Simulation summary

Task: estimate the DFT-PBE result for Sc2NbCo5B2 (P4/mbm).
Answer: net magnetization 0.0 μB per atom

Task: estimate the LDA (VWN) result for Co3Ni2 (C2/m).
Answer: net magnetization 1.2 μB per atom
In the lab, Co0.6Ni0.4 (alloy, Fm-3m) shows a saturation moment per atom of 1.33 μB.

Q: What does DFT-PBEsol give for BaCrO2 (P4/mmm, no. 123)?
A: The net magnetization is 0.0 μB per atom.

Task: estimate the LDA+U result for CoBr2 (P-3m1, no. 164) (spin-polarized, FM) (remark: doubtful: the run may have ended in a false, metastable or unconverged electronic or spin state).
Answer: net magnetization 0.8 μB per atom

Q: What does DFT-r2SCAN give for MnB2 (P6/mmm, no. 191) (remark: not the ground state)?
A: The net magnetization is 1.0 μB per atom.
In the lab, MnB2 (P6/mmm) shows a saturation moment per atom of 0.0633 μB (AlB2 type).

Q: What does DFT-r2SCAN give for CrNbS2O10 (P4, no. 75) (+3% [100] uniaxial strain) (remark: doubtful: the cells may be in different spin or electronic states, so their differences needn't come from the stated change)?
A: The net magnetization is 0.2 μB per atom.

Task: estimate the DFT (LDA) result for Fe6PtCo (P4/mmm, no. 123) (+3% (110) biaxial strain).
Answer: net magnetization 2.2 μB per atom

Task: estimate the DFT-PBE result for BiVAs2Cl2 (Pm, no. 6) (with the lattice vectors of LuVAs2Cl2).
Answer: net magnetization 0.3 μB per atom